Calculated properties

We ran LDA on Rb2S3 (Cmc21) (+0.5% biaxial strain in the (100) plane) and found that its calculated bandgap energy is 1.15 eV.
When tetragonal Cl5Li2Lu (No. 87) is calculated with HSE06@PBE, the calculated bandgap energy is 6.45 eV.
We ran PBE+D3 on tetragonal ordered CsBaCl1.5Br1.5 (No. 115) and found that its calculated bandgap energy is 4.11 eV.
We ran PBEsol+D3(BJ) on monoclinic ordered GaP0.4As0.4Sb0.2 (No. 8) (-4.5% biaxial strain in the (001) plane, other dimensions held) and found that its calculated bandgap energy is 0.50 eV.
When hexagonal ordered VW0.5Mo0.5Se4 (No. 187) is calculated with LDA+U, the calculated bandgap energy is 0.00 eV.
When defect chalcopyrite CdGa2Se4 (I-4) is calculated with HSE06@PBE, the calculated bandgap energy is 2.10 eV. As measured, it has a band gap of 2.43 eV (single crystal, photoelectric measurements).
When GaAlAs2 (P4/mmm) is calculated with WC, the calculated bandgap energy is 0.00 eV.
We ran PBEsol on orthorhombic CaNi5SrZn5 (No. 35) and found that its calculated bandgap energy is 0.00 eV.